{"formula": "Bi2Te3", "sg": "R-3m", "case": "free-standing 2D crystal, 1-layer-thick film", "xc": "PBE+D3(BJ)", "ΔHf [eV per atom]": -0.14}
{"formula": "Y3ScPt4Bi4", "sg": "P-43m", "xc": "DFT-r2SCAN", "ΔHf [eV per atom]": -1.14}
{"formula": "PbSnSSe", "sg": "R3m", "xc": "revTPSS", "remark": "doubtful: it includes the strain energy of another functional's geometry", "ΔHf [eV per atom]": -0.52}
{"formula": "Sn2GeSiO8", "sg": "Cmm2", "xc": "DFT-PBEsol", "ΔHf [eV per atom]": -1.97}
{"formula": "InGaSe2", "sg": "R3m", "xc": "PBE+D3(BJ)", "ΔHf [eV per atom]": -0.49}
{"formula": "Zr3Ti4PdSi8", "sg": "Pm", "xc": "DFT-PBE", "ΔHf [eV per atom]": -0.71}
{"formula": "HfMoN2", "sg": "P-6m2", "xc": "DFT-PBE", "remark": "doubtful: it includes the strain energy of another functional's geometry", "ΔHf [eV per atom]": -1.08}
{"formula": "RuNiGeSi", "sg": "Pm", "xc": "DFT-PBE", "ΔHf [eV per atom]": -0.44}
{"formula": "ordered In0.5Al0.5As", "sg": "Cm", "xc": "PET-OMAD-S (machine-learned potential)", "ΔHf [eV per atom]": -0.30}
{"formula": "ScTi2TaO8", "sg": "I-4", "xc": "DFT-PBE", "ΔHf [eV per atom]": -3.05}
{"formula": "TaNbAs2P2", "sg": "Cm", "xc": "LAK", "remark": "doubtful: it includes the strain energy of another functional's geometry", "ΔHf [eV per atom]": -0.53}
{"formula": "Sc2AsPO8", "sg": "I-4m2", "xc": "SevenNet-l3i5 (machine-learned potential)", "ΔHf [eV per atom]": -2.56}
{"formula": "ordered InAs0.75P0.25", "sg": "P-43m", "xc": "DFT-r2SCAN", "ΔHf [eV per atom]": -0.38}
{"formula": "ordered GeSe0.5Te0.5", "sg": "P21/m", "case": "free-standing 2D crystal, 1-layer-thick film", "xc": "rev-vdW-DF2", "ΔHf [eV per atom]": -0.09}
{"formula": "IrPdSi2", "sg": "Pmn21", "xc": "RPBE", "remark": "doubtful: it includes the strain energy of another functional's geometry", "ΔHf [eV per atom]": -0.57}
{"formula": "rhombohedral GeTe", "xc": "revPBE", "remark": "doubtful: it includes the strain energy of another functional's geometry", "ΔHf [eV per atom]": -0.04, "measured": "formation enthalpy -32.64 kJ/mol (298 K)"}
{"formula": "CaCd3", "sg": "Pm-3m", "xc": "DFT-PBE", "remark": "doubtful: it includes the strain energy of another functional's geometry", "ΔHf [eV per atom]": -0.22, "measured": "CaCd3 (phase not stated): formation enthalpy -30 kcal/mol (298 K)"}
{"formula": "ordered InTe0.5Se0.5", "sg": "Cm", "xc": "PET-MAD-S 1.6+D3(BJ) (machine-learned potential)", "ΔHf [eV per atom]": -0.56}
{"formula": "ordered Sn0.5Si0.5O2", "sg": "Pmn21", "xc": "PBE+D3(BJ)", "remark": "doubtful: it includes the strain energy of another functional's geometry", "ΔHf [eV per atom]": -2.13}
{"formula": "HfZr3CN3", "sg": "P3m1", "xc": "DFT-r2SCAN", "ΔHf [eV per atom]": -1.69}
{"formula": "W2MoS3Se3", "sg": "Cm", "xc": "PBE+D3(BJ)", "ΔHf [eV per atom]": -0.78}
{"formula": "ordered In0.5Ga0.5Te", "sg": "P-6m2", "xc": "r2SCAN+rVV10", "remark": "doubtful: it includes the strain energy of another functional's geometry", "ΔHf [eV per atom]": -0.41}
{"formula": "BaSn", "sg": "Cmcm", "xc": "MS2", "remark": "doubtful: it includes the strain energy of another functional's geometry", "ΔHf [eV per atom]": -0.77}
{"formula": "TiMo", "sg": "P21/m", "xc": "DFT-PBE", "ΔHf [eV per atom]": -0.09}
{"formula": "InGa2Al3P6", "sg": "Cm", "xc": "PET-OMat-S (machine-learned potential)", "ΔHf [eV per atom]": -0.48}
{"formula": "Cu6BrF2I3", "sg": "P31m", "xc": "DFT-PBEsol", "ΔHf [eV per atom]": -0.36}
{"formula": "ordered Hf0.5Ti0.5N", "sg": "P4/mmm", "xc": "DFT-PBE", "remark": "doubtful: it includes the strain energy of another functional's geometry", "ΔHf [eV per atom]": -1.71}
{"formula": "Ti5TaAl2C4", "sg": "P3m1", "xc": "SevenNet-0 (machine-learned potential)", "ΔHf [eV per atom]": -0.83}
{"formula": "CdCl2", "sg": "R-3m", "case": "free-standing 2D crystal, 1-layer-thick film", "xc": "PBE+D3(BJ)", "ΔHf [eV per atom]": -1.16}
{"formula": "InGa5P5As", "sg": "P3m1", "xc": "RPBE", "remark": "doubtful: it includes the strain energy of another functional's geometry", "ΔHf [eV per atom]": -0.36}
{"formula": "1T-HfS2", "xc": "DFT (LDA)", "ΔHf [eV per atom]": -1.71}
{"formula": "In5NP2As2", "sg": "R3m", "xc": "PET-OMat-S (machine-learned potential)", "ΔHf [eV per atom]": -0.06}